Computed values

1. SnCoGe (tin cobalt germanide) in F-43m, cubic, substitutional In on the Ge site (In_{Ge}), substitution level 1/8: hybrid DFT (HSE06) mean density of states in a window of roughly ±0.4 eV centred on EF 0.405 states/eV per atom
2. Y4TeS3 in Cmmm: DFT (LDA) mean density of states in a window of roughly ±0.4 eV centred on EF 0.393 states/eV per atom
3. intermetallic Co3RuCu2Al6 in I4mm, tetragonal: mBEEF (remark: doubtful: the average over energy may be far from the value at the Fermi level itself, and can even change the other way) mean density of states in a window of roughly ±0.4 eV centred on EF 0.332 states/eV per atom
4. intermetallic Ta4Ir5Zn in P4/mmm, tetragonal: r2SCAN+SOC mean density of states in a window of roughly ±0.4 eV centred on EF 0.695 states/eV per atom
5. Sr3Ta2O7 (strontium tantalum oxide) in I4/mmm, tetragonal, neutral vacancy on the O sublattice (V_{O}) (site 3 of 3), 24-atom supercell: HSEsol mean density of states in a window of roughly ±0.4 eV centred on EF 0.237 states/eV per atom
6. intermetallic Mg6Ga5Al in Immm, orthorhombic: hybrid DFT (HSE06) mean density of states in a window of roughly ±0.4 eV centred on EF 0.301 states/eV per atom
7. intermetallic Mg3ZrCu8 in P3m1, trigonal: DFT (r2SCAN) mean density of states in a window of roughly ±0.4 eV centred on EF 0.412 states/eV per atom
8. Ta4V5WC5 (tantalum vanadium tungsten carbide) in P3m1, trigonal: DFT (LDA) mean density of states in a window of roughly ±0.4 eV centred on EF 0.480 states/eV per atom